Calculated properties

ordered In$_{0.5}$Al$_{0.5}$Sb (#160), Ge-on-Al substitution (GeAl), under +0.75% of biaxial strain in the (0001) plane ({111} on the underlying cubic axes), 1 in 7 / GGA-PBEsol / substitutional energy: 0.99 eV